At the CHGNet 0.3.0 (machine-learned potential) level, trigonal Al4Ti8CN3 (P-3m1, No. 164) (+1% equibiaxial strain in (0001)) shows a ΔE vs. the undeformed cell of 1.371 meV per atom and a mean in-plane stress (negative in compression) of 1.734 GPa.